DFT results

[AFQMC on cohesion (with the RPA's size correction)] CaMgF₄ in P2/c: E_coh (AFQMC) = 5.155 eV per atom, ratio of the correlation contribution to the total cohesive energy = 23 %
[AFQMC on cohesion (with the RPA's size correction)] BiAl(BO₃)₂ in R3̄: E_coh (AFQMC) = 6.00 eV per atom, ratio of the correlation contribution to the total cohesive energy = 34.3 %
[AFQMC on cohesion (with the RPA's size correction)] BaSiN₂ in Cmce: E_coh (AFQMC) = 5.437 eV per atom, ratio of the correlation contribution to the total cohesive energy = 41 %
[AFQMC on cohesion (with the RPA's size correction)] Mg2AsN3 in Cmc21: E_coh (AFQMC) = 4.14 eV per atom, ratio of the correlation contribution to the total cohesive energy = 50 %
[AFQMC on cohesion (with the RPA's size correction)] wurtsalt ZnZrN2 in P3m1: E_coh (AFQMC) = 5.442 eV per atom, ratio of the correlation contribution to the total cohesive energy = 44 %
[AFQMC on cohesion (with the RPA's size correction)] CuAlSeS in Pmm2: E_coh (AFQMC) = 4.11 eV per atom, ratio of the correlation contribution to the total cohesive energy = 41 %
[AFQMC on cohesion (with the RPA's size correction)] RbKS₂ in P6̄2m: E_coh (AFQMC) = 3.04 eV per atom, ratio of the correlation contribution to the total cohesive energy = 40 %
[AFQMC on cohesion (with the RPA's size correction)] CuAlGeS4 in I-4: E_coh (AFQMC) = 4.109 eV per atom, ratio of the correlation contribution to the total cohesive energy = 43 %
[AFQMC on cohesion (with the RPA's size correction)] Cu2ZnCl4 in I-42m: E_coh (AFQMC) = 3.005 eV per atom, ratio of the correlation contribution to the total cohesive energy = 36 %
[AFQMC on cohesion (with the RPA's size correction)] α-GaF₃: E_coh (AFQMC) = 4.252 eV per atom, ratio of the correlation contribution to the total cohesive energy = 29 % [measured: cohesive energy 4.35 eV per atom (heats of formation)]
[AFQMC on cohesion (with the RPA's size correction)] Rb₂CaCl₄ in I4/mmm: E_coh (AFQMC) = 3.734 eV per atom, ratio of the correlation contribution to the total cohesive energy = 23 %
[AFQMC on cohesion (with the RPA's size correction)] CsAlS₂ in C2/c: E_coh (AFQMC) = 4.177 eV per atom, ratio of the correlation contribution to the total cohesive energy = 31 %
[AFQMC on cohesion (with the RPA's size correction)] LiAlGeSe₄ in I4̄: E_coh (AFQMC) = 3.68 eV per atom, ratio of the correlation contribution to the total cohesive energy = 40.5 %
[AFQMC on cohesion (with the RPA's size correction)] LiTlCl₂ in Cmcm: E_coh (AFQMC) = 3.31 eV per atom, ratio of the correlation contribution to the total cohesive energy = 30.9 %
[AFQMC on cohesion (with the RPA's size correction)] CaPbTe₂ in R3̄m: E_coh (AFQMC) = 3.632 eV per atom, ratio of the correlation contribution to the total cohesive energy = 43 %
[AFQMC on cohesion (with the RPA's size correction)] Al3AsSe3 in Cm: E_coh (AFQMC) = 4.00 eV per atom, ratio of the correlation contribution to the total cohesive energy = 37.9 %
[AFQMC on cohesion (with the RPA's size correction)] Ba₂SrTeO₆ in R3̄: E_coh (AFQMC) = 5.03 eV per atom, ratio of the correlation contribution to the total cohesive energy = 43.4 %
[AFQMC on cohesion (with the RPA's size correction)] Mg2SiO4 in Fd-3m: E_coh (AFQMC) = 5.805 eV per atom, ratio of the correlation contribution to the total cohesive energy = 30 %
[AFQMC on cohesion (with the RPA's size correction)] Si₂BP in I4̄2d: E_coh (AFQMC) = 4.95 eV per atom, ratio of the correlation contribution to the total cohesive energy = 37 %
[AFQMC on cohesion (with the RPA's size correction)] KTlS in P21/m: E_coh (AFQMC) = 2.908 eV per atom, ratio of the correlation contribution to the total cohesive energy = 44 %
[AFQMC on cohesion (with the RPA's size correction)] BaAg₂S₂ in P3̄m1: E_coh (AFQMC) = 3.741 eV per atom, ratio of the correlation contribution to the total cohesive energy = 41 %
[AFQMC on cohesion (with the RPA's size correction)] Ca₂GeO₄ in P3̄m1: E_coh (AFQMC) = 5.426 eV per atom, ratio of the correlation contribution to the total cohesive energy = 35 %
[AFQMC on cohesion (with the RPA's size correction)] Sr₂TeF₂ in I4/mmm: E_coh (AFQMC) = 4.83 eV per atom, ratio of the correlation contribution to the total cohesive energy = 26 %
[AFQMC on cohesion (with the RPA's size correction)] alpha-CdSO4 in Pmn21: E_coh (AFQMC) = 4.049 eV per atom, ratio of the correlation contribution to the total cohesive energy = 47 %
[AFQMC on cohesion (with the RPA's size correction)] zinc-blende CuCl in F-43m: E_coh (AFQMC) = 3.16 eV per atom, ratio of the correlation contribution to the total cohesive energy = 40 % [measured: cohesive energy 143 kcal/mol (four-coordinate structure)]
[AFQMC on cohesion (with the RPA's size correction)] Mg₂GaSbN₄ in Pmn2₁: E_coh (AFQMC) = 4.10 eV per atom, ratio of the correlation contribution to the total cohesive energy = 50.6 %
[AFQMC on cohesion (with the RPA's size correction)] Ag₃MoO₃F₃ in R3: E_coh (AFQMC) = 4.08 eV per atom, ratio of the correlation contribution to the total cohesive energy = 52.2 %
[AFQMC on cohesion (with the RPA's size correction)] MgAl₂SiN₄ in I4̄2m: E_coh (AFQMC) = 5.56 eV per atom, ratio of the correlation contribution to the total cohesive energy = 36 %
[AFQMC on cohesion (with the RPA's size correction)] Li₂CaO₂ in P3̄m1: E_coh (AFQMC) = 4.61 eV per atom, ratio of the correlation contribution to the total cohesive energy = 34 %
[AFQMC on cohesion (with the RPA's size correction)] rock-salt BaSe in Fm-3m: E_coh (AFQMC) = 4.63 eV per atom, ratio of the correlation contribution to the total cohesive energy = 28 % [measured: cohesive energy 186 kcal/mol (six-coordinate structure)]
[AFQMC on cohesion (with the RPA's size correction)] ilmenite-type MgGeO3 in R-3: E_coh (AFQMC) = 5.17 eV per atom, ratio of the correlation contribution to the total cohesive energy = 37.9 %
[AFQMC on cohesion (with the RPA's size correction)] oldhamite (CaS): E_coh (AFQMC) = 4.91 eV per atom, ratio of the correlation contribution to the total cohesive energy = 27 % [measured: cohesive energy 4.85 eV per atom (rock-salt)]